DFT results

anatase (TiO2), titanium-site scandium / DFT-r2SCAN / distance from the Sc atom to its nearest neighbour, O (charge +3): 1.93 Å / displacement of the Sc atom from the lattice site (charge +3): 0.14 Å
rhombohedral ZnInGaO4 (R3m, no. 160), gallium-site scandium / DD-RSH-CAM (remark: this charge state isn't settled) / distance from the Sc atom to its nearest neighbour, O (charge +2): 1.92 Å / displacement of the Sc atom from the lattice site (charge +2): 0.34 Å / distance from the Sc atom to its nearest neighbour, O (charge +1): 1.99 Å / displacement of the Sc atom from the lattice site (charge +1): 0.00 Å / distance from the Sc atom to its nearest neighbour, O (charge 0): 1.99 Å / displacement of the Sc atom from the lattice site (charge 0): 0.02 Å
cubic CeO2, cerium-site scandium / DFT-r2SCAN / distance from the Sc atom to its nearest neighbour, O (charge +2): 2.08 Å / displacement of the Sc atom from the lattice site (charge +2): 0.40 Å / distance from the Sc atom to its nearest neighbour, O (charge +1): 2.09 Å / displacement of the Sc atom from the lattice site (charge +1): 0.38 Å
orthorhombic MgZnO2 (Pmc21, no. 26), magnesium-site scandium, an ordered alloy / DD-RSH-CAM / distance from the Sc atom to its nearest neighbour, O (charge +1): 1.98 Å / displacement of the Sc atom from the lattice site (charge +1): 0.04 Å
bixbyite Y2O3, yttrium-site scandium, on the 8a site with 6 O neighbours at a mean 2.28 Å / DFT-r2SCAN (remark: this charge state isn't settled) / distance from the Sc atom to its nearest neighbour, O (charge +1): 2.07 Å / displacement of the Sc atom from the lattice site (charge +1): 0.13 Å
α-Ga2O3 (R-3c), Sc on Ga's site / DFT-HSE06 (remark: this charge state isn't settled) / distance from the Sc atom to its nearest neighbour, O (charge +2): 1.93 Å / displacement of the Sc atom from the lattice site (charge +2): 0.24 Å / distance from the Sc atom to its nearest neighbour, O (charge 0): 2.00 Å / displacement of the Sc atom from the lattice site (charge 0): 0.04 Å
monoclinic HfO2 (P21/c), Sc on Hf's site / DFT-HSE06 / distance from the Sc atom to its nearest neighbour, O (charge +2): 2.00 Å / displacement of the Sc atom from the lattice site (charge +2): 0.29 Å / distance from the Sc atom to its nearest neighbour, O (charge +1): 2.05 Å / displacement of the Sc atom from the lattice site (charge +1): 0.20 Å / distance from the Sc atom to its nearest neighbour, O (charge -1): 2.05 Å / displacement of the Sc atom from the lattice site (charge -1): 0.03 Å
paratellurite (TeO2), tellurium-site scandium / DFT-HSE06 (remark: this charge state isn't settled) / distance from the Sc atom to its nearest neighbour, O (charge +3): 2.07 Å / displacement of the Sc atom from the lattice site (charge +3): 1.24 Å / distance from the Sc atom to its nearest neighbour, O (charge +2): 2.07 Å / displacement of the Sc atom from the lattice site (charge +2): 0.75 Å / distance from the Sc atom to its nearest neighbour, O (charge -1): 1.92 Å / displacement of the Sc atom from the lattice site (charge -1): 0.10 Å
tetragonal ZrSiO4 (I41/amd, no. 141), zirconium-site scandium / DFT-r2SCAN / distance from the Sc atom to its nearest neighbour, O (charge 0): 2.05 Å / displacement of the Sc atom from the lattice site (charge 0): 0.13 Å